crystal; symmetry; method; calculated layer band gap [eV]
Ti3PoCl7; #156; HSE06 hybrid DFT; 2.23
CdNpCl6 (cadmium neptunium chloride); #12; HSE06 hybrid DFT; 3.53